GaSe containing 10^18.3 Cd atoms/cm³, grown at 900 °C and anion richness 1 (0 = anion-poor, 1 = anion-rich) was studied in HSE06 defect energies in mass-action equilibrium, where its log10 of the holes per cm³ equals 16.53 and its log10 of the compensating charge per cm³ equals 16.38. Within VASP (PBEsol), 4H-SiC:Ga ([Ga] = 10^17 cm⁻³, growth temperature 1425 °C, anion share 0.8) is found to have a log10 of the holes per cm³ of 16.73, a log10 of the solubility per cm³ of 18.43 and a supersaturation of -0.541 eV. Within VASP (PBEsol with hybrid band edges), Ga-doped Ge (10^20.25 cm⁻³) grown at 900 °C is found to have a log10 of the holes per cm³ of 20.25. Within VASP (PBEsol with hybrid band edges), 3C-SiC, doped with 10^20.4 cm⁻³ Al, grown at 2200 °C with anion share 0.5 and 10^−1 bar of hydrogen, annealed at 1200 °C (remark: hydrogen from H2 or its compound with the anion, whichever gives it the lower chemical potential) is found to have a log10 of the holes per cm³ of 20.35, an acceptor level of 0.0839 eV and a supersaturation of 0.206 eV. Within VASP (PBEsol with hybrid band edges), Nb-doped (10^18 cm⁻³) MoSe2 alloyed with 40% WSe2 and grown at 900 °C with an anion share of 0.65 is found to have a log10 of the holes per cm³ of 17.35, an acceptor level of 0.144 eV, a log10 of the solubility per cm³ of 20.61 and a supersaturation of -1.19 eV. 900 °C-grown Si_(1−x)Ge_x:Ga (x = 10%, Ga concentration 10^19.25 cm⁻³) was studied in VASP (PBEsol), where its log10 of the holes per cm³ equals 19.25, its log10 of the compensating charge per cm³ equals 12.43, its log10 of the solubility per cm³ equals 20.07 and its supersaturation equals -0.237 eV. CuAlO2 doped to 10^20.1 cm⁻³ with magnesium, grown at 650 °C in 10^−2 bar of hydrogen with anion and copper shares of 1 and 0.5 respectively, and subsequently annealed at 500 °C was studied in our DFT code (r2SCAN) (remark: hydrogen from H2 or its compound with the anion, whichever gives it the lower chemical potential), where its log10 of the holes per cm³ equals 18.18, its log10 of the solubility per cm³ equals 21.29 and its supersaturation equals -0.422 eV. Within our DFT code (r2SCAN), CdTe containing 10^18 As atoms/cm³, grown at 900 °C and anion richness 0.25 (0 = anion-poor, 1 = anion-rich) is found to have a log10 of the holes per cm³ of 17.90, a log10 of the compensating charge per cm³ of 14.98 and a supersaturation of -0.861 eV. GaSb containing 10^20.62 Zn atoms/cm³, grown at 700 °C and anion richness 0.9 (0 = anion-poor, 1 = anion-rich) was studied in VASP (PBEsol), where its log10 of the holes per cm³ equals 20.62 and its acceptor level equals 0.0105 eV. Within VASP (PBEsol), aluminum-doped 4H-SiC with a doping concentration of 10^20.2 cm⁻³, grown at 2200 °C, an anion share of 1 and a hydrogen pressure of 10^0 bar (remark: hydrogen from H2 or its compound with the anion, whichever gives it the lower chemical potential) is found to have a log10 of the holes per cm³ of 19.77, a log10 of the compensating charge per cm³ of 16.25 and a supersaturation of -0.512 eV. SnSe containing 10^19 Na atoms/cm³, grown at 450 °C and anion richness 1 (0 = anion-poor, 1 = anion-rich) was studied in VASP (PBEsol with hybrid band edges), where its log10 of the holes per cm³ equals 19.09, its log10 of the compensating charge per cm³ equals 13.6, its log10 of the solubility per cm³ equals 19.93 and its supersaturation equals -0.275 eV. Na-doped (10^18.55 cm⁻³) SnS alloyed with 10% SnSe and grown at 400 °C with an anion share of 0.85 was studied in HSE (33% exact exchange) defect energies in mass action, where its log10 of the holes per cm³ equals 18.70, its log10 of the compensating charge per cm³ equals 12.91, its log10 of the solubility per cm³ equals 19.47 and its supersaturation equals -0.232 eV. Ge–35% Si alloy grown at 900 °C with Ga and Sn concentrations of 10^20.12 and 10^20 cm⁻³ respectively was studied in VASP (PBEsol with hybrid band edges), where its log10 of the holes per cm³ equals 20.12, its log10 of the solubility per cm³ equals 20.41 and its supersaturation equals -0.166 eV. WS2 containing 10^20.3 Nb atoms/cm³, grown at 1100 °C and anion richness 0.7 (0 = anion-poor, 1 = anion-rich) was studied in our DFT code (r2SCAN), where its log10 of the holes per cm³ equals 20.30 and its supersaturation equals -0.362 eV. Within VASP (PBEsol with hybrid band edges), magnesium-doped GaAs containing 35 mol% GaP, with a dopant concentration of 10^18.9 cm⁻³, after growth in 10^−1 bar of hydrogen at 1000 °C and anion share 0.5 followed by annealing at 475 °C is found to have a log10 of the holes per cm³ of 18.84, an acceptor level of 0.0269 eV and a supersaturation of 0.000391 eV. Within our DFT code (r2SCAN), boron-doped silicon with a dopant concentration of 10^18.8 cm⁻³, grown at 610 °C under a hydrogen partial pressure of 10^0 bar is found to have a log10 of the holes per cm³ of 18.80, an acceptor level of 0.0274 eV and a supersaturation of 0.00741 eV.